{"formula": "ZnSe", "sg": "P42/mnm", "xc": "r²SCAN", "maximum phonon frequency at Γ (simulation cell) [1/cm]": 228.5}
{"formula": "ZnCuYLa", "sg": "P4mm, #99", "xc": "PBEsol", "lowest zone-centre optic mode frequency (negative when imaginary) [1/cm]": 76.97}
{"formula": "Zn2Cd2Se3Te", "sg": "C2, #5", "xc": "r²SCAN", "calculated lowest direct bandgap [eV]": 1.272}
{"formula": "InSeH", "sg": "P1, #1", "xc": "rVV10", "lowest zone-centre optic mode frequency (negative when imaginary) [1/cm]": 36.63}
{"formula": "fcc lead", "lab value": "shear modulus 5.4 GPa, Young's modulus 16 GPa (thin rod), C11 49.5 GPa (fcc, single crystal, 298 K), C12 40.9 GPa (single crystal, 293 K, adiabatic, vibrating rod resonance), C44 14.4 GPa (single crystal, 293 K, adiabatic, vibrating rod resonance)", "xc": "LDA", "DOS near EF (about ±0.4 eV) [states/eV per atom]": 0.471, "modulus of rigidity (Hill average) [GPa]": 12.88, "Young's modulus (Voigt–Reuss–Hill average) [GPa]": 35.71, "C11 [GPa]": 60.29, "C12 [GPa]": 48.20, "C44 [GPa]": 21.26}
{"formula": "Cu3Ti5", "sg": "P-4m2, #115", "xc": "PBEsol", "K0 [GPa]": 135}
{"formula": "MoCu3As2", "sg": "P-4m2, #115", "xc": "PBEsol", "formation energy from the elements [eV/atom]": 0.0}
{"formula": "ZrZn5", "sg": "Cmmm", "xc": "r²SCAN", "lowest zone-centre optic mode frequency (negative when imaginary) [1/cm]": 86.29}
{"formula": "hexagonal Li3P", "sg": "P63/mmc", "xc": "PBEsol", "formation energy from the elements [eV/atom]": -0.7}
{"formula": "lead metaantimonate", "sg": "C2/m, #12", "xc": "r²SCAN", "transverse sound velocity vt of the polycrystalline aggregate [km s⁻¹]": 2.592, "Debye temperature from elastic wave velocities [K]": 347.4}
{"formula": "NbLu2NaO6", "sg": "R3, #146", "xc": "HSE06", "calculated electronic band gap [eV]": 5.5}
{"formula": "orthorhombic SnAg3", "case": "+1% biaxial strain parallel to (001)", "xc": "LAK", "DOS near EF (about ±0.2 eV) [states/eV per atom]": 0.237}
{"formula": "Ag5Se", "sg": "P-62m", "xc": "HSE06", "DOS near EF (about ±0.2 eV) [states/eV per atom]": 0.162}
{"formula": "Sc2SbAsO6", "sg": "R3m, #160", "case": "+0.8% biaxial strain parallel to (10-10)", "xc": "PET-OMat-S+D3(BJ) (machine-learned potential)", "average volume per atom [A^3/atom]": 15}
{"formula": "K4CsClI4", "sg": "Immm, #71", "xc": "PBEsol", "average volume per atom [A^3/atom]": 43}
{"formula": "Zn3HgS2Te2", "sg": "R3m, #160", "xc": "PBEsol", "C44 [GPa]": 17.57, "νH": 0.334, "polycrystalline P-wave velocity [km s⁻¹]": 3.720, "transverse sound velocity vt of the polycrystalline aggregate [km s⁻¹]": 1.859, "Debye temperature from elastic wave velocities [K]": 212.8}
{"formula": "Sc2CoIn", "sg": "P4/mmm", "case": "-1% biaxial strain in the (100) plane", "xc": "HISS", "lowest zone-centre optic mode frequency (negative when imaginary) [1/cm]": 127.9}
{"formula": "Pb3SiO8", "sg": "Immm", "xc": "HSE06", "calculated lowest direct bandgap [eV]": 0.763}
{"formula": "B2 MnPd", "sg": "Pm-3m", "case": "-2.4% biaxial strain in the (001) plane", "xc": "PBEsol", "remark": "not the ground state; doubtful", "elastic strain energy [meV atom⁻¹]": -3.526}
{"formula": "CrSrF6", "sg": "R-3m, #166", "xc": "WC", "formation energy from the elements [eV/atom]": -3.3}
{"formula": "antifluorite dimagnesium carbide", "case": "-1.5% biaxial strain parallel to (001)", "xc": "BLYP", "elastic strain energy [meV atom⁻¹]": 5.332, "average in-plane stress (σxx + σyy)/2 (tensile > 0) [GPa]": -4.294}
{"formula": "Th2SiGeSe2", "sg": "Immm, #71", "xc": "optB86b-vdW", "remark": "doubtful: it includes the strain energy of another functional's geometry", "mixing enthalpy with respect to I4/mmm ThSiSe and I4/mmm ThGeSe [meV atom⁻¹]": 3.325}
{"formula": "Zn2BeCdS4", "sg": "P3m1, #156", "xc": "TM", "remark": "doubtful: the cell isn't fully relaxed", "calculated electronic band gap [eV]": 1.9}
{"formula": "Ga2CdHf", "sg": "P4/mmm, #123", "xc": "PET-OMat-S (machine-learned potential)", "lowest zone-centre optic mode frequency (negative when imaginary) [1/cm]": 91.71}